With r2SCAN+rVV10, we obtain for wurtzite ZnO with Y on 4.17% of the cation sites and compensating vacancies on 2.08% of the cation sites (stress-free, one quasi-random Zn45Y2O48 cell) a mean Born effective charge of Zn, ⊥ c of 2.08 e, a mean Born dynamical charge of Zn along [0001] or [001] (c axis) of 2.12 e, a mean Born effective charge of Y, ⊥ c of 3.59 e, a mean Born dynamical charge of Y along [0001] or [001] (c axis) of 3.76 e, a mean Born effective charge of O, ⊥ c of -2.10 e and a mean Born dynamical charge of O along [0001] or [001] (c axis) of -2.15 e.